Computed values

Formula, Space group, System, measured, Theory, Remark, Result
Mg3Pt3Ge, R-3m, -, -, AM05, -, formation energy -0.55 eV/atom
orthorhombic ScYN2, "Pmmm, orthorhombic", -, -, r2SCAN, -, density 5.134 g/cm³; mean distance to the nearest neighbour 2.315 Å; lattice constant a 3.318 Å; lattice constant b 4.733 Å; lattice constant c 10.00 Å; mean distance from the Y site to its 6 nearest neighbours 2.397 Å
orthorhombic HgPbS, "Pmn21, orthorhombic", -, -, PBEsol, -, formation energy -0.26 eV/atom
chalcopyrite-type zinc tin antimonide, -, "(110) in-plane biaxial strain of +1.5%, no out-of-plane cell relaxation", "unstrained ZnSnSb2 (chalcopyrite, I-42d): band gap 0.4 eV", HISS, -, theoretical band gap 0.65 eV
HfSiC2, P63mc, at 10 GPa, -, WC, -, volume 12.4 Å³/atom
trigonal SrCa2F6, "P-31m, trigonal", -, -, G0W0+BSE, -, energy of the lowest bright exciton 9.427 eV; refractive index at 589 nm with excitons 1.429
rhombohedral CaCd2ZnTe4, "R3m, rhombohedral", -, -, r2SCAN+SOC, -, electron effective mass 0.13 m_e
Mg3Cd3Se2Te4, P3m1, +1% biaxial strain in the (0001) plane, -, GW (G₀W₀@r2SCAN), -, theoretical smallest direct gap 2.081 eV
2H-tungsten ditelluride, -, "ε_[0001] = +2%, uniaxial", -, r2SCAN+rVV10, -, "energy relative to the unstrained cell 1.104 meV/atom; uniaxial stress, positive in tension 0.704 GPa"
Ag, Fm-3m, -1.5% biaxial strain in the (111) plane, -, r2SCAN, -, "resistivity times mean free path, ρλ (in the basal plane) 8.361 10⁻¹⁶ Ω m²; resistivity times mean free path, ρλ (along c) 8.600 10⁻¹⁶ Ω m²; mean in-plane stress, positive in tension -3.127 GPa"
CuZrGe, I4/mmm, on the lattice of CuTiGe, -, r2SCAN+SOC, -, density of states within about 0.2 eV of the Fermi level 0.261 states/eV per atom
rhombohedral ScZn3AlO6, "R3m, rhombohedral", -, -, r2SCAN, without LO-TO splitting, highest zone-center phonon 710 cm-1
orthorhombic NiAu2CuSn2, "Immm, orthorhombic", at a pressure of 4 GPa, -, rev-vdW-DF2, -, density of states within about 0.2 eV of the Fermi level 0.414 states/eV per atom
monoclinic MgZn4Se4Te, "Cm, monoclinic", -, -, HSE06, without LO-TO splitting, highest zone-center phonon 290 cm-1
orthorhombic gallium tantalate, "Cmmm, orthorhombic", -, -, r2SCAN, -, volume 10.9 Å³/atom
tetragonal ZrNbAs, "I4/mmm, tetragonal", (001) in-plane biaxial strain of -0.8%, -, r2SCAN, -, lattice constant a 3.875 Å; lattice constant c 14.59 Å; density 7.856 g/cm³; mean distance to the nearest neighbour 2.757 Å; shortest distance from Nb to its first shell of neighbours 2.740 Å; longest distance from Nb to its first shell of neighbours 2.779 Å